Cs2KNaOI2 in No. 71, under biaxial strain of -2.4% in the (001) plane
functional: DFT-r2SCAN
atomic volume: 37 Å^3/atom

BaCo2SbAs in No. 107
functional: PET-OMat-S (machine-learned potential)
atomic volume: 22 Å^3/atom

CaZrBi2 in No. 166
functional: PET-OMat-S (machine-learned potential)
atomic volume: 30 Å^3/atom

CdMoN2 in No. 186
functional: DFT-HSE06
atomic volume: 12 Å^3/atom